DFT results

B2NAs in Cmm2 was studied in GFN1-xTB (tight binding), where its volume per atom equals 13.3 Å³ per atom.
hexagonal ordered W0.5Mo0.5PI in P-6m2, no. 187 (at 2 GPa) was studied in PBE+D3(BJ), where its volume per atom equals 19.0 Å³ per atom.